DFT results

An O atom (bonded to 1 Ga at 1.90 Å, 1 Zn at 1.97 Å and 2 In at 2.15 to 2.25 Å; 3.2 Å from the defect's centre; 7.0 Å into the amorphous InGaZnO4 from the other interface) at an O vacancy with added 2 H (charge +2; 6.8 Å into the amorphous InGaZnO4 from the interface) in a stack of Al2O3 on InGaZnO4 (both amorphous) was studied in HSE06 ΔSCF (remark: atoms' shifts narrowly missed their lab check; one small model of the interface; includes a wider rearrangement of the stack; atoms move off their sites), where its O 1s binding energy shift relative to the average inside the defect-free amorphous InGaZnO4 equals 0.57 eV.
B on Si's site next to P on Si's site in α-quartz SiO2 (P3221) (net spin 1 μB at charge -1 and 0 μB at charge -2, in a metastable form at charge -1) was studied in hybrid DFT (HSE06) (remark: one charge is never the lowest (negative U); the pair isn't bound at some charges), where its total mass-weighted distortion ΔQ (-1/-2) equals 7.74 amu^½ Å and its maximum atomic displacement between charge states -1 and -2 equals 1.32 Å.
An In atom (neighbours O at 2.11, 2.12, 2.16 and 2.21 Å; H at 1.92 Å; nearest metal Zn at 2.99 Å; 1.92 Å from the defect) at an O vacancy holding one H (charge 0; as H on metal; the missing O was bonded to 1 In, 1 Ga and 1 Zn; nearest metals In at 2.0 Å, Zn at 2.2 Å, Ga at 2.4 Å, Zn at 3.1 Å and Zn at 3.2 Å) in a-InGaZnO (In:Ga:Zn = 1:1:2) was studied in LAK on r²SCAN geometries (remark: a learned potential made the glass; it may ionize in a larger cell; this form is never the stable one in HSE06), where its l = 0 component of the spin population in the atom's PAW augmentation sphere equals 0.054 electrons, its atomic p spin population (PAW sphere) equals 0.034 electrons and its net spin of d character in the atom's projector augmented-wave sphere equals 0.004 electrons.
Within ωB97M-V/SMD//B3LYP-D4, the aqueous cleavage of the Sn-O bond of Sn(CH3)(OH)2-OSn(OH)2CH3 (a cluster model of a tin-oxo resist) by HF with H3O⁺ (3 additional explicit water molecules, 1 M preassociated etchant, incoming ligand binds to the metal first) (remark: this method missed its lab check; the vibrations don't confirm a saddle; includes the metal's uptake of water; the metal may hold too few waters; forms with a further bridge, which can be much lower, were left out) is found to have a ΔG‡(TS1) vs. separated reactants (Sn–F formation + H transfer, 25 °C) of -52.1 kJ/mol.
Within r²SCAN+rVV10, lone cesium atom on a free-standing one-layer GaS membrane with one missing S atom in the top face (adsorption site on approach from below) (remark: this method missed its lab check) is found to have a Δz from the sheet mid-plane (positive upward) of -5.08 Å.
Within hybrid DFT (HSE06), V_O + H near the HfO2/Si(001) interface (1.1 Å deep in a-HfO2 from interface 1 (top (001) surface of Si)) (remark: one site in one model; this method missed its lab check) is found to have a one third of the trace of the 29Si hyperfine tensor A, atom with the most spin, charge state 0 of -157.7 MHz.
Within transition-state theory with Eckart tunneling on ωB97M-V//ωB97X-D3(BJ), W(NH2)2Br3 + NH3 → W(NH2)3Br2 + HBr (gas-phase protonolysis) (remark: this method missed its lab check on rates; strong spin-orbit coupling is left out) is found to have a log10 per-collision reaction probability (HPL, 100 °C) of -5.7, a log10 per-collision reaction probability (HPL, 200 °C) of -5.5, a log10 per-collision reaction probability (HPL, 300 °C) of -5.3 and a log10 per-collision reaction probability (HPL, 400 °C) of -5.1.
a normal Si-Si bond with added nitrogen near the Si(001)/SiO2 interface in model 2 (depth in Si = 1.9 Å, relative to interface 1) was studied in HISS (remark: one site in one model; the defect moves or rebonds away from this site; not checked against measurements), where its ΔE_rxn for passivation (ref. molecular N2, E_F at Si midgap, neg. = exothermic) equals -1.43 eV and its E(products) − E(reactants) for passivation by NH3 yielding 3/2 H2, with ε_F at silicon midgap equals -0.21 eV.
Within HISS + transition-state theory with a kT/h prefactor, a near-interface Si dangling bond with three C back-bonds at nitrided SiO2 on polar-face 4H-SiC (0.7 Å into the 4H-SiC from interface 1, the Si face, (0001), of 4H-SiC against nitrided SiO2, total charge 0, reaction: Si-H + HCl → Si-Cl + H2) (remark: one path at one site in one model; not checked against measurements) is found to have a log10 of the zero-point-energy-corrected forward reaction frequency in Hz (s⁻¹) at 125 °C of -3.5 and a log10 of the zero-point-energy-corrected forward reaction frequency in Hz (s⁻¹) at 400 °C of 3.4.
a bilayer of H-WSeTe (Se-W-Te from the bottom) in AbA CbC stacking (stacking listed bottom to top, anions in uppercase) was studied in HSE06 on r²SCAN+rVV10 geometries (remark: not checked against measurements), where its calculated E_gap equals 1.13 eV.
CH3CH2OH* dissociation to CH2CH2OH* + H* on CH2CHCHCH2/Ru(0001) with 2.0 CH2CHCHCH2 species/nm² (periodic surface cell of 1.02 square nanometres) was studied in harmonic transition-state theory on optB88-vdW//rev-vdW-DF2 (remark: the same calculation in rev-vdW-DF2 missed its lab check on clean surfaces' barriers; any barrier to entering the layer is left out), where its log10 of the reactive uptake coefficient at 300 °C, excluding site blocking by the layer equals -4.9.
Within HSE06 on r²SCAN geometries, a Ga atom (bonded to 6 O; 2.93 Å from the defect) at interstitial H (charge -1; as H on metal; nearest metals Ga at 1.7 Å, In at 1.9 Å, Ga at 2.9 Å, Ga at 3.0 Å and In at 3.5 Å) in amorphous In-Ga-O with In:Ga = 1:1 (remark: such values missed their lab check; a learned potential made the glass; usually not the lowest form at this charge) is found to have a C_Q (e²qQ/h) of ⁷¹Ga of 15.4 MHz.
Within PBE0-D3(BJ)//ωB97X-D3(BJ), the product complex of the gas-phase protolysis Ni(CH2CHCH2)Cp + CH3CH2OH → Ni(CH3CH2O)Cp + CH3CHCH2 (in the singlet electronic state) (remark: not checked against measurements) is found to have a ΔH_298 with respect to the isolated reactants of -0.4 kJ/mol.
Within LAK on r²SCAN geometries, a Ga atom (bonded to 4 O; 3.95 Å from the defect) at an O vacancy with one H 2.7 Å away (charge -1; as H on metal; the missing O was bonded to 1 In and 2 Zn; the metals nearest to the vacant site are Zn at 1.2 Å, Zn at 1.8 Å, In at 2.3 Å, Ga at 2.9 Å and Ga at 2.9 Å) in amorphous InGaZnO4 (remark: such values missed their lab check; a learned potential made the glass; metals trap two of the electrons, and in HSE06 such forms are almost never as stable as charge +1) is found to have a C_Q (e²qQ/h) of ⁷¹Ga of 14.1 MHz.
cubic HfN (Fm-3m) (stretched along [110], otherwise unconstrained) was studied in DFT (r2SCAN) (remark: past the first instability in r2SCAN), where its d(Hf–N) of the most stretched bond at tensile strain ε = 35% equals 2.632 Å, its d(Hf–N) of the most stretched bond at tensile strain ε = 37.5% equals 2.666 Å, its d(Hf–N) of the most stretched bond at tensile strain ε = 40% equals 2.702 Å, its d(Hf–N) of the most stretched bond at tensile strain ε = 42.5% equals 2.737 Å and its d(Hf–N) of the most stretched bond at tensile strain ε = 45% equals 2.774 Å.
cubic ZnS (F-43m) containing 1.6×10²¹ cm⁻³ substitutional In on Zn sites (6.25% site fraction) (neutral dopants arranged periodically, fixed undoped r2SCAN cell, without spin-orbit interaction) was studied in HSE06 on r²SCAN geometries (remark: not checked against measurements), where its calculated mean energy of the majority-spin In s level in the gap above the valence band edge equals 2.84 eV, its calculated lower edge of the majority-spin In s in-gap level relative to the valence band maximum equals 2.75 eV, its calculated upper edge of the majority-spin indium s level in the band gap above the valence-band maximum equals 2.87 eV, its filling of the majority-spin In s level in the gap equals 100 % and its fraction of the majority-spin In s in-gap state localized on In equals 43 %.